Simulation summary

Q: What does PET-OMat-S (machine-learned potential) give for AgAu₂BiSr₄ (R3̄m)?
A: The shear modulus (Hill average) is 11.72 GPa, the Young's modulus (Hill average) is 30.34 GPa, the elastic constant C11 is 53.37 GPa, the elastic constant C12 is 25.09 GPa, the elastic constant C13 is 20.59 GPa and the elastic constant C33 is 20.33 GPa.

Task: estimate the r²SCAN result for CuNi₄Ti (F4̄3m) (P = 10 GPa).
Answer: reflectance at 589 nm 63.99 %, refractive index at 589 nm 2.695, extinction coefficient at 589 nm 4.036, refractive index at 193 nm 0.857 and extinction coefficient at 193 nm 2.122